According to DFT-HSE06, the (110) surface of AgInCr4Se8 [F-43m] (ending in half a plane of Se over Cr, from the bulk band edges) has an E_vac − E_VBM of 5.54 eV.

According to DFT-r2SCAN, the (11-20) Fe6Al2B surface [P-62m, hexagonal] (Fe-terminated, with 2 Fe beneath) has a work function φ of 3.84 eV.

At the DFT-r2SCAN level, the (101) Hf3Si surface [I4/mmm, tetragonal] (terminated by a half-occupied layer of Si, with Hf beneath) shows a displacement of surface silicon atoms away from the middle of the slab of -0.38 Å.

At the DFT-HSE06 level, the Vac_Na defect in KNa2O(OH) [I4mm, tetragonal] (remark: further charges may be stable) shows an acceptor ionization energy (0/-1) of 0.78 eV and an Ec − ε(0/-1) of 3.06 eV.

According to DFT-HSE06, the (110) surface of Cu2CdSiTeSe3 [Cm] (ending in half a plane of Cd over Se, from the bulk band edges) has an electron affinity χ of 4.15 eV.

At the DFT-HSE06 level, H_i–Si_Sb in gallium antimonide shows a total magnetic moment in charge state 0 of 0 μB.

At the r2SCAN+rVV10 level, the (201) PbSn3Te4 surface [Cmmm, orthorhombic] (PbSn3Te4-terminated, with PbSn3Te4 beneath) shows a displacement of surface tellurium atoms away from the middle of the slab of 0.00 Å, a displacement of surface tin atoms away from the middle of the slab of -0.15 Å and a displacement of surface lead atoms away from the middle of the slab of -0.11 Å.

According to DFT-r2SCAN, the (010) BaCuTe2O7 surface [Ama2, orthorhombic] (terminated by a half-occupied layer of O, with O beneath) has a sphere-integrated magnetic moment of the topmost copper atoms of 0.65 μB.

At the r2SCAN+U level, a randomly mixed alloy of LaGa0.25Ti0.75O3 [Pnma, orthorhombic] shows an average sphere-integrated spin moment magnitude per Ti atom of 0.65 μB.

According to DFT-HSE06, a randomly mixed alloy of As0.5Ga1.5O3 [C2/m, monoclinic] (remark: The cell didn't keep the structure that is given, since its atoms moved up to 1.1 Å from their sites, so its values are those of a distorted form) has a calculated Eg^SOC of 3.30 eV.

At the DFT-r2SCAN level, the (100) Y2PdSi3 surface [Fmmm, orthorhombic] (terminated by 2 Y, with PdSi3 beneath and, on the other side, PdSi3-terminated, with 2 Y beneath) shows a mean specific surface energy of 1.83 J/m2 and a mean tensile surface stress averaged over in-plane directions of 0.5 N/m.

According to r2SCAN with HSE06 band edges, Cu vacancy in wurtzite-stannite Cu2CdGeS4 [Pmn21] (in the growth that favours it most) has a midgap formation energy of 0.14 eV.